formula & symmetry & theory & result \\
\hline
InPd$_5$P & P4/mmm, no. 123 & r²SCAN & 300 K resistivity of 8-nm-wide square nanowires calculated with the r²SCAN functional 34.6 μΩ cm \\
ZrLi$_2$N$_2$ & P$\bar{3}$m1, no. 164 & r²SCAN & atomic volume 10.1 Å3/atom \\